Calculated properties

With B2GP-PLYP-D3(BJ)//ωB97X-D3(BJ), we obtain for the gas-phase dissociative ionization e⁻ + n-C3F7OCF=CF2 → CF3CFCF2OCFCF2⁺ (rearranged) + F + 2 e⁻ (parent molecule: perfluoro(propyl vinyl ether)) (remark: this method's mean absolute error is over its lab check's limit; a ground state's spin is unsure) a 0 K thermochemical threshold energy of 14.00 eV.
Calculations on the gas-phase dissociative electron attachment e⁻ + Cu(acac)(SMe2) → Cu(SMe2)⁻ (as loosely held pieces) + acac (acac: acetylacetonato) with ωB97M-V//ωB97X-D3(BJ) (remark: not checked against measurements; a ground state's spin is unsure) yield a 0 K thermochemical threshold energy of 3.32 eV.
Calculations on the electron-attachment-induced fragmentation of vapor-phase AlI3 into AlI2⁻ and neutral I with CCSD(T)//ωB97X-D3(BJ) (remark: not checked against measurements) yield a 0 K thermochemical threshold energy of 0.65 eV.
With B2GP-PLYP-D3(BJ)//ωB97X-D3(BJ), we obtain for the gas-phase dissociative ionization e⁻ + AsOBr2 → AsOBr + Br⁺ + 2 e⁻ (remark: not checked against measurements) a 0 K thermochemical threshold energy of 12.32 eV.
Calculations on the gas-phase dissociative electron attachment e⁻ + SnCl3(acac) → SnCl2(acac) + Cl⁻ (acac: acetylacetonato) with B2GP-PLYP-D3(BJ)//ωB97X-D3(BJ) (remark: not checked against measurements) yield a 0 K thermochemical threshold energy of -0.06 eV.
Calculations on WCl(NH2)⁺ formation from gas-phase WCl2(NH2) (e⁻ + WCl2(NH2) → WCl(NH2)⁺ + Cl + 2e⁻) with CCSD(T)//ωB97X-D3(BJ) (remark: not checked against measurements) yield a 0 K thermochemical threshold energy of 11.86 eV.
With CCSD(T)//ωB97X-D3(BJ), we obtain for the gas-phase dissociative ionization e⁻ + InClI2 → InClI⁺ + I + 2 e⁻ (remark: not checked against measurements) a 0 K thermochemical threshold energy of 10.27 eV.
With r2SCAN-D4//ωB97X-D3(BJ), we obtain for dissociative electron attachment to gas-phase BF(OH)2 yielding F⁻ and B(OH)2 (remark: not checked against measurements) a 0 K thermochemical threshold energy of 3.76 eV.
Calculations on the gas-phase dissociative electron attachment e⁻ + Ga(allyl)3 → Ga(allyl)2 + allyl⁻ with r2SCAN-D4//ωB97X-D3(BJ) (remark: not checked against measurements) yield a 0 K thermochemical threshold energy of 1.78 eV.
Calculations on the gas-phase ion-pair formation e⁻ + TeO2Br2 → TeO2Br⁺ (rearranged) + Br⁻ + e⁻ with r2SCAN-D4//ωB97X-D3(BJ) (remark: not checked against measurements) yield a 0 K thermochemical threshold energy of 7.93 eV.
Calculations on the gas-phase dissociative ionization e⁻ + TiO(OH)2 → TiO(OH) + OH⁺ + 2 e⁻ with ωB97M-V//ωB97X-D3(BJ) (remark: not checked against measurements) yield a 0 K thermochemical threshold energy of 18.13 eV.
Calculations on the gas-phase electron-impact dissociative ionization AsO2F + e⁻ → F⁺ + AsO2 + 2e⁻ with B2GP-PLYP-D3(BJ)//ωB97X-D3(BJ) (remark: not checked against measurements) yield a 0 K thermochemical threshold energy of 21.16 eV.
With PBE0-D3(BJ)//ωB97X-D3(BJ), we obtain for the gas-phase dissociative ionization e⁻ + YCl2(SMe) → YCl(SMe) + Cl⁺ + 2 e⁻ (remark: not checked against measurements) a 0 K thermochemical threshold energy of 18.27 eV.
With B2GP-PLYP-D3(BJ)//ωB97X-D3(BJ), we obtain for the gas-phase dissociative ionization e⁻ + InHMeCl → InHCl + CH3⁺ + 2 e⁻ (remark: not checked against measurements) a 0 K thermochemical threshold energy of 12.41 eV.
With ωB97M-V//ωB97X-D3(BJ), we obtain for the electron-attachment-induced fragmentation of vapor-phase AlFBr2 into AlBr2⁻ and neutral F (remark: not checked against measurements) a 0 K thermochemical threshold energy of 3.96 eV.
With B2GP-PLYP-D3(BJ)//ωB97X-D3(BJ), we obtain for the gas-phase dissociative ionization e⁻ + Ti(NMe2)4 → Ti(NMe2)3 + NMe2⁺ + 2 e⁻ (remark: not checked against measurements; a ground state's spin is unsure; the ion is taken intact, though it has a lower isomer) a 0 K thermochemical threshold energy of 12.45 eV.
With PBE0-D3(BJ)//ωB97X-D3(BJ), we obtain for the gas-phase dissociative electron attachment e⁻ + IrO2(OH)2 → IrO(OH)2⁻ + O (remark: not checked against measurements; a ground state's spin is unsure) a 0 K thermochemical threshold energy of 1.53 eV.
Calculations on ion-pair production in the gas phase (e + Co(CO)2(NO)(OH2) → Co(CO)2(OH2)⁺ + NO⁻ + e) with PBE0-D3(BJ)//ωB97X-D3(BJ) (remark: not checked against measurements) yield a 0 K thermochemical threshold energy of 7.76 eV.
Calculations on the gas-phase dissociative ionization e⁻ + Rh(acac)(cod) → Rh(acac)⁺ + cod + 2 e⁻ (acac: acetylacetonato, cod: 1,5-cyclooctadiene) with B2GP-PLYP-D3(BJ)//ωB97X-D3(BJ) (remark: not checked against measurements) yield a 0 K thermochemical threshold energy of 11.19 eV.
Calculations on the gas-phase ion-pair formation e⁻ + TaO(OMe)3 → TaO(OMe)2⁺ + OCH3⁻ + e⁻ with r2SCAN-D4//ωB97X-D3(BJ) (remark: not checked against measurements) yield a 0 K thermochemical threshold energy of 10.61 eV.
With r2SCAN-D4//ωB97X-D3(BJ), we obtain for the gas-phase dissociative ionization e⁻ + iPr-amd → CH3CHNC(CH3)NCH(CH3)2 + CH3⁺ + 2 e⁻ (parent molecule: the neutral radical of the N,N'-diisopropylacetamidinato ligand) (remark: not checked against measurements) a 0 K thermochemical threshold energy of 11.22 eV.
With PBE0-D3(BJ)//ωB97X-D3(BJ), we obtain for GeHI⁺ formation from gas-phase GeH2I (e⁻ + GeH2I → GeHI⁺ + H + 2e⁻) (remark: not checked against measurements) a 0 K thermochemical threshold energy of 10.77 eV.
With PBE0-D3(BJ)//ωB97X-D3(BJ), we obtain for the gas-phase electron-impact dissociative ionization ZrCl2(NH2) + e⁻ → Cl⁺ + ZrCl(NH2) + 2e⁻ (remark: not checked against measurements; a ground state's spin is unsure) a 0 K thermochemical threshold energy of 18.34 eV.
Calculations on the electron-attachment-induced fragmentation of vapor-phase HCO into CH⁻ and neutral O with r2SCAN-D4//ωB97X-D3(BJ) (remark: not checked against measurements) yield a 0 K thermochemical threshold energy of 6.99 eV.
Calculations on dissociative electron attachment to gas-phase BCl2(OH2) yielding Cl⁻ and BCl(OH2) with ωB97M-V//ωB97X-D3(BJ) (remark: not checked against measurements; a ligand is only loosely held, with no true bond) yield a 0 K thermochemical threshold energy of 0.02 eV.
Calculations on the electron-attachment-induced fragmentation of vapor-phase FeBr(CO)4 into Fe(CO)4⁻ and neutral Br with PBE0-D3(BJ)//ωB97X-D3(BJ) (remark: not checked against measurements) yield a 0 K thermochemical threshold energy of 0.47 eV.
With r2SCAN-D4//ωB97X-D3(BJ), we obtain for the gas-phase dissociative electron attachment e⁻ + SnCl2(OEt) → SnCl2 + OEt⁻ (remark: not checked against measurements) a 0 K thermochemical threshold energy of -0.16 eV.
Calculations on C2H5⁺ formation from gas-phase C2H5Cl (e⁻ + C2H5Cl → C2H5⁺ + Cl + 2e⁻) (parent molecule: chloroethane) with ωB97M-V//ωB97X-D3(BJ) yield a 0 K thermochemical threshold energy of 11.60 eV.
Calculations on dissociative ionization of gaseous La(NH2)3 by electron impact to give La(NH2)2 + NH2⁺ + 2 e⁻ with CCSD(T)//ωB97X-D3(BJ) (remark: not checked against measurements) yield a 0 K thermochemical threshold energy of 15.12 eV.
Calculations on the CuH-loss channel in gas-phase electron ionization of (CuH)2 yielding CuH⁺ and 2 electrons with r2SCAN-D4//ωB97X-D3(BJ) (remark: not checked against measurements) yield a 0 K thermochemical threshold energy of 10.91 eV.
Calculations on the gas-phase electron-impact dissociative ionization NiH2 + e⁻ → H⁺ + NiH + 2e⁻ with B2GP-PLYP-D3(BJ)//ωB97X-D3(BJ) (remark: not checked against measurements; a ground state's spin is unsure; spin-contaminated) yield a 0 K thermochemical threshold energy of 15.78 eV.
With r2SCAN-D4//ωB97X-D3(BJ), we obtain for GeBr2⁺ formation from gas-phase GeBr2I (e⁻ + GeBr2I → GeBr2⁺ + I + 2e⁻) (remark: not checked against measurements) a 0 K thermochemical threshold energy of 10.58 eV.